First-principles data

silicon(IV) oxide [I-42d] / DFT (r2SCAN) / shear modulus 32 GPa / Young's modulus 68 GPa; vs measured: SiO2 (amorphous, fused quartz): shear modulus 31.2 GPa (298 K); SiO2 (amorphous, vitreous silica): Young's modulus 72 GPa
Be1 Co2 Re1 Ti2 [P4/mmm] / DFT-PBEsol / shear modulus 76 GPa / Young's modulus 204 GPa
F1 N8 Ta5 [C2/m] / DFT (r2SCAN) / shear modulus 66 GPa / Young's modulus 180 GPa
Cu1 Sn2 Zr6 [I4/mcm] / r2SCAN+rVV10 / shear modulus 50 GPa / Young's modulus 132 GPa
Bi1 La1 O12 Ta2 Y2 [P2/c] / DFT (r2SCAN) / shear modulus 61 GPa / Young's modulus 160 GPa
V2CrFe [Fm-3m] / DFT (r2SCAN) / shear modulus 96 GPa / Young's modulus 224 GPa
Dy1 P2 Sc1 [R-3m] / DFT (r2SCAN) / shear modulus 67 GPa / Young's modulus 163 GPa
D023 HfAl3 [I4/mmm] / DFT (r2SCAN) / shear modulus 90 GPa / Young's modulus 215 GPa
Ge2 Ni9 Ti1 [Cmmm] / DFT (r2SCAN) / shear modulus 93 GPa / Young's modulus 243 GPa
Hf2 Os1 Zn1 [P2_1/m] / DFT (r2SCAN) / shear modulus 43 GPa / Young's modulus 117 GPa
Zn2InSbO6 [R3] / DFT (r2SCAN) / shear modulus 74 GPa / Young's modulus 195 GPa
TaAl [R-3m] / DFT (r2SCAN) / shear modulus 101 GPa / Young's modulus 255 GPa
Be1 P2 Zn2 [I-42d] / DFT (r2SCAN) / shear modulus 43 GPa / Young's modulus 111 GPa
Co3 H1 Si6 [P-3m1] / DFT (r2SCAN) / shear modulus 74 GPa / Young's modulus 195 GPa
Ti3WC [Pm-3m] / DFT (r2SCAN) / shear modulus 94.9 GPa / Young's modulus 245 GPa
Co3 Cu1 Si8 [P4/mmm] / DFT (r2SCAN) / shear modulus 80 GPa / Young's modulus 208 GPa
Al30 Hf1 Nb3 Ta2 Zr4 [I4mm] / DFT (r2SCAN) / shear modulus 102 GPa / Young's modulus 240 GPa
RaLaFe2O5 [Pmma] / r2SCAN+U / shear modulus 60 GPa / Young's modulus 157 GPa
B5 Be1 Zr3 [P-62m] / DFT (r2SCAN) / shear modulus 214 GPa / Young's modulus 484 GPa
Mg4 S2 Se5 Te1 Zn4 [I-42m] / DFT (r2SCAN) / shear modulus 23 GPa / Young's modulus 62 GPa
Re2Si [P-62m] / DFT (r2SCAN) / shear modulus 108 GPa / Young's modulus 289 GPa
D022 titanium trialuminide [I4/mmm] / DFT (r2SCAN) / shear modulus 97 GPa / Young's modulus 228 GPa; vs measured: shear modulus 93 GPa (tI8, polycrystal, average of single-crystal constants), Young's modulus 215 GPa
Re2 Ta1 Ti1 [Fm-3m] / DFT (r2SCAN) / shear modulus 125 GPa / Young's modulus 325 GPa
N1 Sc6 Sn2 [Fm-3m] / DFT (r2SCAN) / shear modulus 44 GPa / Young's modulus 113 GPa